Computed values

diamond-cubic Ge (Fd-3m), In on Ge's site next to N on Ge's site, at the measured lattice, charge -1, spin 1/2, about C3v symmetry, nucleus: Ge with 4 Ge at 2.44 to 2.50 Å, 2.5 Å from the atom with the most spin, mean of 6 alike | r2SCAN on HSE06 geometries (remark: the cell is far too small for this state; sensitive to the k-mesh; rough, as it's sensitive to the k-mesh; the isotropic part lacks core polarization) | isotropic hyperfine coupling A_iso of the ⁷³Ge nucleus -14.5 MHz | ⁷³Ge axial hyperfine parameter b (defined by A∥ = a + 2b) -0.71 MHz
zinc-blende Si₀.₅Ge₀.₅, niobium dopant on a silicon site, an ordered alloy, charge -1, spin 1, about Td symmetry, nucleus: Ge with 3 Si at 2.38 Å and 1 Nb at 2.53 Å, 2.53 Å from the atom with the most spin, mean of 4 alike | HSE (remark: the isotropic part lacks core polarization) | isotropic hyperfine coupling A_iso of the ⁷³Ge nucleus 16.0 MHz | ⁷³Ge axial hyperfine parameter b (defined by A∥ = a + 2b) 0.49 MHz